{"compound": "tetragonal Pb₃Hf₂O₇", "space_group": "I4/mmm", "method": "r²SCAN", "ρ [g/cm^3]": 10.12, "avg. NN distance r_NN [Å]": 2.188, "cell parameter a [Å]": 4.126, "lattice parameter c [Å]": 21.02, "mean bond length between the Hf site and its 6 nearest neighbours [Å]": 2.071}